compound & symmetry & method & remark & E_form [eV/atom] \\
\hline
InHg2AgSe4 & I-42m & MS0 & - & -0.3 \\
Ni2Pt2V & C2/m & PBEsol & - & -0.3 \\
Ta4GeSi & I422 & PET-OMat-S (machine-learned potential) & - & -0.4 \\
Ga2NiPtCa & I-4m2 & AM05 & - & -0.6 \\
Ag3ZnBa & I4mm & r2SCAN & - & -0.2 \\
In2Ag3 & P-3m1 & r2SCAN & - & 0.0 \\
In4Ga3N3As4 & R3m & HSE06 & - & 0.0 \\
NbTiGe2 & P2/m & PET-OMat-S (machine-learned potential) & - & -0.3 \\
PtGeTe & Pmn2_1 & r2SCAN+SOC & - & -0.4 \\
Zr6CN5 & P4/mmm & TM & - & -1.8 \\
SrSb & P6_3/mmc & LDA & doubtful: it includes the strain energy of another functional's geometry & -1.0 \\
SnBa3O4 & I4/mmm & GAM & - & -1.7 \\
GaMnP2O8 & C2 & HSE06 & - & -2.2 \\
MgLaYAl & F-43m & rev-vdW-DF2 & - & -0.3 \\
Ga4InRhY & P4/mmm & HSE06 & doubtful: it includes the strain energy of another functional's geometry & -0.7 \\
AlAuS2 & I-42d & HSE06 & - & -0.7 \\
Sc4S3O4 & Amm2 & HSE06 & doubtful: it includes the strain energy of another functional's geometry & -2.9 \\
Ti2NbGa & Fm-3m & r2SCAN & - & -0.3 \\
Ba2SnS4 & Ama2 & HSE06 & doubtful: it includes the strain energy of another functional's geometry & -1.6 \\
PNO2Br6 & C2/m & HSE06+D3(BJ) & - & -0.2 \\
AgAu5Si & P4/mmm & TM & doubtful: it includes the strain energy of another functional's geometry & 0.0 \\
CuHfGe & P4/nmm & PBEsol & - & -0.6 \\
MgLaCoAl2 & P4/mmm & SevenNet-l3i5 (machine-learned potential) & - & -0.3 \\
Ga2Zn2MgBa & P-3m1 & r2SCAN & - & -0.3 \\